First-principles data

| Compound | Symmetry | System | Method | Remark | Result |
|---|---|---|---|---|---|
| MgAgCl₃ | R3̄ | neutral Cl vacancy (V_{Cl}), supercell size: 40 atoms | r2SCAN+D4 | - | M_tot per cell 1 Bohr magnetons; largest single-site spin moment (m_max) 0.146 Bohr magnetons |
| Mg2TiO4 | P4122 | Mn substituting for Ti, 1 in 4 | PBEsol+SOC | - | M_tot per cell 3.001 Bohr magnetons; largest single-site spin moment (m_max) 2.738 Bohr magnetons; maximum on-site orbital magnetic moment (absolute value) 0.020 Bohr magnetons |
| Ba3PtO4 | I4/mmm | Fe substituting for Pt, 1 in 4 | PBEsol+SOC | - | M_tot per cell 2.011 Bohr magnetons; largest single-site spin moment (m_max) 1.970 Bohr magnetons; maximum on-site orbital magnetic moment (absolute value) 0.166 Bohr magnetons |
| HfZrTaS₆ | P3m1 | Ta-site Cr (Cr_{Ta}), 1 out of 4 | DFT (r2SCAN) | doubtful | M_tot per cell 3.207 Bohr magnetons |
| hexagonal zinc telluride | P6₃mc | Zn-site Fe (Fe_{Zn}), 1 out of 18 | DSH | - | M_tot per cell 4 Bohr magnetons; largest single-site spin moment (m_max) 3.715 Bohr magnetons |
| In₅GaP₂As₄ | P3m1 | neutral As vacancy (V_{As}) (site 2 of 4), supercell size: 48 atoms | r2SCAN+D3(BJ)-ATM | doubtful | M_tot per cell 0.333 Bohr magnetons; largest single-site spin moment (m_max) 0.030 Bohr magnetons |
| CsB₃H₃ | Fm3̄m | B-site Si (Si_{B}), 1 out of 24 | rSCAN | - | M_tot per cell 1 Bohr magnetons; largest single-site spin moment (m_max) 0.084 Bohr magnetons |
| Cd3Zn5S6Te2 | P3m1 | P substituting for S (site 2 of 6), 1 in 18 | DFT (LDA) | doubtful | M_tot per cell 0.126 Bohr magnetons; largest single-site spin moment (m_max) 0.043 Bohr magnetons |
| CuAuF5 | C2/c | Cl substituting for F (next to 1 Au), 1 in 20 | r2SCAN+D3(BJ) | - | M_tot per cell 4 Bohr magnetons; largest single-site spin moment (m_max) 0.775 Bohr magnetons |
| orthorhombic perovskite scandium aluminate | - | Sc-site Sr (Sr_{Sc}), 1 out of 8 | DFT (r2SCAN) | - | M_tot per cell 1 Bohr magnetons; largest single-site spin moment (m_max) 0.151 Bohr magnetons |
| layered hexagonal MgMoN₂ | - | Mo-site Na (Na_{Mo}), 1 out of 8 | DFT-PBEsol | - | M_tot per cell 0.995 Bohr magnetons; largest single-site spin moment (m_max) 0.153 Bohr magnetons |
| Mg3CdZn2S6 | Cm | Bi substituting for Mg (site 1 of 3), 1 in 9 | r2SCAN+D3(BJ) | - | M_tot per cell 1 Bohr magnetons; largest single-site spin moment (m_max) 0.299 Bohr magnetons |
| RbAgO₂ | Cmcm | O-site Cl (Cl_{O}), 1 out of 16 | DFT-PBEsol | - | M_tot per cell 1 Bohr magnetons; largest single-site spin moment (m_max) 0.340 Bohr magnetons |
| ilmenite nickel titanate | R3̄ | Ni-site Sn (Sn_{Ni}), dopant: Sn, 25% | DFT-PBEsol | not the ground state | M_tot per cell 6 Bohr magnetons; largest single-site spin moment (m_max) 1.520 Bohr magnetons |
| CsAgCdTe₂ | I4̄m2 | Te-site Bi (Bi_{Te}), dopant: Bi, 10% | vdW-DF-C09 | - | M_tot per cell 0.969 Bohr magnetons; largest single-site spin moment (m_max) 0.346 Bohr magnetons |
| CdZn5SSe5 | Cm | neutral Zn vacancy (site 2 of 5), 36-atom cell | r2SCAN+D3(BJ)-ATM | doubtful: the moment doesn't fit the electron count, so bands are partly filled on this k-mesh | M_tot per cell 0.963 Bohr magnetons; largest single-site spin moment (m_max) 0.158 Bohr magnetons |
| Ag₂GaAlO₄ | I4̄ | Ga-site Zn (Zn_{Ga}), 1 out of 4 | DFT (LDA) | - | M_tot per cell 0.998 Bohr magnetons; largest single-site spin moment (m_max) 0.080 Bohr magnetons |
| Ga₆P₅Sb | P3m1 | Ga-site Sn (Sn_{Ga}) (site 2 of 6), 1 out of 24 | hybrid DFT (HSE06) | doubtful | M_tot per cell 0.000 Bohr magnetons; largest single-site spin moment (m_max) 0.000 Bohr magnetons |
| Al₄PAsSb₂ | P3m1 | Al-site Ti (Ti_{Al}) (next to 1 As and 3 Sb), 1 out of 36 | DFT (r2SCAN) | - | M_tot per cell 1 Bohr magnetons; largest single-site spin moment (m_max) 0.871 Bohr magnetons |
| B1 lead telluride | - | Pb-site Mo (Mo_{Pb}), 1 out of 16 | PBEsol+SOC | doubtful: the moment doesn't fit the electron count, so bands are partly filled on this k-mesh | M_tot per cell 2.988 Bohr magnetons; largest single-site spin moment (m_max) 2.424 Bohr magnetons; maximum on-site orbital magnetic moment (absolute value) 0.017 Bohr magnetons |
| lithium niobate-type magnesium titanate | - | Mg-site Te (Te_{Mg}), 1 out of 8 | LDA+U | - | M_tot per cell 2 Bohr magnetons; largest single-site spin moment (m_max) 0.559 Bohr magnetons |
| Ca4LuB3O10 | Cm | Si substituting for B (site 2 of 2), 1 in 6 | DFT (r2SCAN) | - | M_tot per cell 1 Bohr magnetons; largest single-site spin moment (m_max) 0.114 Bohr magnetons |
| Zn₃PBrI₂ | Pm | Zn-site Ga (Ga_{Zn}) (site 3 of 3), 1 out of 12 | DFT (r2SCAN) | - | M_tot per cell 1 Bohr magnetons; largest single-site spin moment (m_max) 0.241 Bohr magnetons |
| YGe₂TaO₈ | I4̄ | neutral Ge vacancy (V_{Ge}) (site 2 of 2), supercell size: 24 atoms | WC | - | M_tot per cell 4 Bohr magnetons; largest single-site spin moment (m_max) 0.446 Bohr magnetons |